Calculated properties

[MACE-MPA-0 (machine-learned potential)] Pt5Co2SiGe3 in No. 156: minimum optical phonon frequency ω_min at the Γ point (imaginary modes negative) = -30.13 1/cm
[GGA-PBEsol] Ag2ReCl6 in Fm-3m: minimum optical phonon frequency ω_min at the Γ point (imaginary modes negative) = -133.8 1/cm
[SevenNet-l3i5 (machine-learned potential)] AgMnTe2 in No. 160 (remark: not the ground state): minimum optical phonon frequency ω_min at the Γ point (imaginary modes negative) = 51.55 1/cm
[GGA-PBEsol] dolomite CaMgC2O6 in R-3, +0.8% uniaxial strain along [11-20]: minimum optical phonon frequency ω_min at the Γ point (imaginary modes negative) = 148.1 1/cm, average ε∞ = 2.819, long-wavelength refractive index n∞ averaged over polarisation directions = 1.679; vs measured: unstrained CaMgC2O6 (dolomite, R-3): refractive index 1.62 (single average value for birefringent mineral powder)
[PET-OMAD-S (machine-learned potential)] AlGaV2O8 in P-1: minimum optical phonon frequency ω_min at the Γ point (imaginary modes negative) = 122.0 1/cm
[GGA-PBEsol] Fe6CSi2 in No. 189, spins ferromagnetic: minimum optical phonon frequency ω_min at the Γ point (imaginary modes negative) = 37.74 1/cm
[SevenNet-l3i5 (machine-learned potential)] MgGa2SnN4 in No. 25: minimum optical phonon frequency ω_min at the Γ point (imaginary modes negative) = 125.2 1/cm
[MACE-MPA-0 (machine-learned potential)] Al3BP3Sb in No. 38: minimum optical phonon frequency ω_min at the Γ point (imaginary modes negative) = 84.19 1/cm